Crystal  Method  Remark  Result
Cu(111)/polar orthorhombic hafnia-type HfO2(100) stack  r2SCAN+rVV10  -  vertical distance across the interface 1.73 Å
ZrBi/6H-SiC(000-1)  r2SCAN  -  γ_int 1.48 J m⁻²
TaNi2(001)/tetragonal GeO2(100) interface  r2SCAN+rVV10  this method failed a lab check: work of separation  work of separation per unit area 1.52 J m⁻²
Fm-3m Co2FeAl(110) on F-43m GaN(110)  r2SCAN+rVV10  this method failed a lab check: work of separation  work of separation per unit area 2.20 J m⁻²
Bi2Te2S(0001)/MgAl2Se4(0001) interface  r2SCAN+rVV10  -  work of separation per unit area 0.20 J m⁻²; shortest nearest-neighbour distance across the interface 3.73 Å; interfacial dipole 0.08 eV
F-43m BeTe(100) on I-42d ZnSnAs2(100), fit 3  HSE06  not checked against measurements  band offset VBM(BeTe) − VBM(ZnSnAs2) -0.14 eV; band offset CBM(BeTe) − CBM(ZnSnAs2) 1.58 eV
crystalline Zr3NbC4 on amorphous ZrO2 with 2 O/nm² between them  r2SCAN  a learned potential made the glass; this method failed its lab check  metal gate effective work function 3.367 eV
I-42d CuInTe2(110) on Fm-3m Mg2Si(110)  r2SCAN+rVV10  -  work of separation per unit area 1.35 J m⁻²; shortest nearest-neighbour distance across the interface 2.34 Å; interfacial dipole 0.48 eV
MgS/GaAs0.6875P0.3125 on GaAs0.6875P0.3125(110)  HSE06 + SOC  -  band offset VBM(MgS) − VBM(GaAs0.6875P0.3125) -2.540 eV; theoretical band gap Eg of MgS 4.548 eV; theoretical band gap Eg of GaAs0.6875P0.3125 1.717 eV
cubic CdSe(110)/CuAlTe2(110) junction  r2SCAN+rVV10 with HSE06 band edges  -  band offset VBM(CdSe) − VBM(CuAlTe2) -0.89 eV
crystalline MoTiN2 electrode on a-HfSiO4, with 7 O/nm² at the interface  r2SCAN with HSE06 band edges  a learned potential made the glass; doubtful  p-SBH 2.819 eV
a-Al0.7Si0.3O1.65/InAlAs2 interface  dielectric-dependent PBE0  a learned potential made the glass; this method failed its lab check  theoretical gate dielectric bandgap 7.868 eV